First-principles data

compound, space group, system, theory, net spin on all the N atoms [electrons], net spin on all the O atoms [electrons], net spin on all the S atoms [electrons], net spin on all the Si atoms [electrons]
α-quartz SiO2, "P3221, no. 154", "N_{O}-S_{O} pair, 0 charge state, S = 1/2, symmetry close to C1", HSE, 0.76, 0.07, 0.15, 0.02